Computed values

crystal, space group, case, method, remark, result, lab value
Li-Pd-Al compound LiPdAl2, #225, -, anisotropic Eliashberg theory in PBEsol, -, superconducting temperature by anisotropic Eliashberg theory 0.0 K, -
Sc2RuZn, Fm-3m, -, isotropic Eliashberg theory in r2SCAN, -, superconducting temperature by isotropic Eliashberg theory in r2SCAN 0.0 K, -
thallium copper hafnium sulfide TlCuHfS3, #63, -, DFT (r2SCAN), -, "electronic permittivity 8.73; lowest optical vibration at Γ 29 cm⁻¹; highest vibration at Γ, with the longitudinal shift 347 cm⁻¹", -
Na-Sr-Hg-Sn compound NaSrHg2Sn2, #187, -, DFT (PBEsol), -, phonon-limited resistivity at 300 K along the best direction 37.65 μΩ cm; ratio of the highest to the lowest resistivity by direction 1.60; phonon-limited resistivity at 77 K by Ziman's formula 11.77 μΩ cm; rise of the phonon-limited resistivity with temperature at 300 K 0.34 % per K; Drude lifetime of the electrons at 300 K 5.5 fs; plasma energy in PBEsol 4.22 eV, -
rutile-type zirconium oxide, #136, -, r2SCAN+rVV10, -, change of the mean refractive index with pressure -0.08 10⁻³ per GPa; largest stress-optic coefficient 14.5 per TPa; largest acousto-optic figure of merit for longitudinal sound 0.99 10⁻¹⁵ s³/kg; largest Brillouin figure n⁷p²/ρv 102.9 10⁻⁹ m² s/kg, -
zirconium beryllium hydride ZrBe2H2, #164, -, DFT (r2SCAN), -, volume 8.4 Å³/atom, -
sodium calcium copper antimonide NaCaCu2Sb2, #164, -, DFT (r2SCAN), -, phonon-limited resistivity at 300 K along the best direction in r2SCAN 9.35 μΩ cm; ratio of the highest to the lowest resistivity by direction in r2SCAN 162.11; phonon-limited resistivity at 77 K by Ziman's formula in r2SCAN 2.43 μΩ cm; rise of the phonon-limited resistivity with temperature at 300 K in r2SCAN 0.357 % per K; Drude lifetime of the electrons at 300 K in r2SCAN 23.9 fs; plasma energy in r2SCAN 3.83 eV, -
TaCsB2O6, #8, -, PBE0, -, calculated band gap 5.80 eV, -
KNaSe2S, P21, -, "r2SCAN, of the electrons alone, at long wavelengths", -, birefringence 0.883; refractive index 2.399, -
InAg2S2I, #62, -, "r2SCAN+rVV10, an upper bound", -, barrier to reversing the polarisation 0.0 meV per atom, -
magnesium aluminum carbide MgAl2C2, #194, -, DFT (r2SCAN), -, Fröhlich coupling α of the electrons 0.71; binding of the electrons' large polaron 46.2 meV; Fröhlich coupling α of the holes 1.02; binding of the holes' large polaron 66.6 meV; mean energy of the longitudinal polar phonons 64 meV; electronic permittivity behind the polarons 7.52, -
Hf3Ir3GeSi2, P-62m, -, DFT (r2SCAN), -, logarithmic mean energy of the phonons that couple 11.0 meV; London penetration depth without defects in r2SCAN 93 nm; coherence length without defects in r2SCAN 135 nm; spread of the superconducting gap over the Fermi surface in r2SCAN 53 %; product of λ and the phonons' mean square energy in r2SCAN 166 meV², -
Ca-Cu-Cd compound Ca3CuCd5, #164, -, DFT (PBEsol), -, density 6.00 g/cm³; states at Fermi level 0.51 per eV per atom, -
potassium zinc osmium oxide K2ZnOsO6, #225, -, "r2SCAN, of the electrons alone, at long wavelengths", -, refractive index 2.268; birefringence 0.000, -
lithium zinc nitride LiZn4N3, #166, -, DFT (r2SCAN), -, net magnetic moment 0.00 μB/atom, -
HfGeTe, #129, -, r2SCAN with spin-orbit coupling, -, band gap by r2SCAN with spin-orbit coupling 0.00 eV; topological band gap by r2SCAN 0.00 eV, -
lithium cadmium antimonide LiCdSb, #216, -, DFT (r2SCAN), -, volume 24.9 Å³/atom, -
Li-Co-Ni-Al compound Li3CoNi3Al7, #160, -, DFT (r2SCAN), -, calculated band gap 0.00 eV, -
IrSi2As3, #11, -, DFT (r2SCAN), -, net magnetic moment 0.00 μB/atom, -
CsTaMoO6, Ima2, -, DFT (r2SCAN), -, density 5.90 g/cm³; energy above competing phases -32 meV/atom; cohesive energy 6.09 eV/atom, -
barium palladium telluride Ba2PdTe4, #71, -, DFT (PBEsol), -, formation energy -1.09 eV/atom, -
behierite (tantalum borate), -, temperature: 300, Boltzmann equation in r2SCAN, -, mean lattice thermal conductivity in r2SCAN at 300 K 45.9 W/(m K), -
BiNaBr2F2, #51, -, PBE+D3, -, formation energy -1.81 eV/atom, -
NbO2I, #11, -, hybrid DFT (HSE06), -, calculated band gap 1.67 eV, -
sodium zinc scandium selenide NaZnScSe3, #62, -, r2SCAN+rVV10, without LO-TO splitting, highest zone-center phonon frequency 298 cm-1, -
alpha-lead orthovanadate, -, -, r2SCAN+rVV10, -, formation energy -2.11 eV/atom, Pb3V2O8 (P21/c): formation enthalpy -2374 kJ/mol (298 K)
lithium tetrafluoroaluminate, #66, -, r2SCAN+rVV10, -, volume 11.8 Å³/atom, -
KAlSiO4, I-4, -, DFT (r2SCAN), without LO-TO splitting, highest zone-center phonon frequency 1028 cm-1, -
rubidium platinum silicide RbPt4Si4, #87, -, DFT (r2SCAN), -, volume 18.4 Å³/atom, -
Cd2SeCl2, #156, -, r2SCAN+rVV10, -, density-of-states mass of the electrons 0.24 mₑ; electron mass in the lightest direction 0.24 mₑ; electron mass in the heaviest direction 0.29 mₑ; electrons' distance to the next band at their edge 2.77 eV; density-of-states mass of the holes 4.19 mₑ; hole mass in the lightest direction 1.02 mₑ, -
InLiSeS, #25, -, "a calculation of effective masses (r2SCAN on HSE06's structure, without spin-orbit coupling)", -, "hole mass in the lightest direction 0.36 mₑ; hole mass in the heaviest direction 19.14 mₑ; holes' distance to the next band at their edge 0.37 eV; least vertical distance from the electrons' band to the next, near its edge, in r2SCAN 1.53 eV; holes' least distance to the next band, among the states near their edge 0.29 eV; distance from the electrons' edge to the other spin's 0.00 eV", -
cesium copper hafnium telluride CsCuHfTe3, #63, -, hybrid DFT (HSE06), -, calculated band gap 0.33 eV, -